We ran SOGGA on C$_3$I$_3$P$_3$ in R$\bar{3}$c (at 3 GPa) (remark: doubtful) and found that its direction-averaged hole mass m$_h$ (harmonic mean) is 0.964 m_0.

We ran TASK on CFN in Pmmn (at 1.5 GPa) and found that its direction-averaged hole mass m$_h$ (harmonic mean) is 2.058 m_0.

When BaScAlO$_4$ in Imma is calculated with DFT (r2SCAN), the direction-averaged hole mass m$_h$ (harmonic mean) is 1.205 m_0.

We ran HISS+SOC on Sr2Lu2O5 in P4/mmm (remark: doubtful) and found that its direction-averaged hole mass m$_h$ (harmonic mean) is 1.308 m_0.